Calculated properties

formula	case	functional	remark	infrared intensity (per cell, field normal to the surface) [km/mol]
(101)-oriented alpha-cristobalite SiO2 with 4.9 Q3 Si-OH surface sites per nm²	band of the O-H stretch of OH bonded to Hf and Si (one mode per cell) at the reacting site before the step Hf-O-H* + ZnEt2 → Hf-O-ZnEt* + C2H6 (earlier: HfCl4 binds at O-H and loses Cl as HCl, then H2O replaces the grafted group's Cl with OH, releasing HCl (three times)), simulation cell of 1.6 nm²	r²SCAN+rVV10	not checked against measurements	15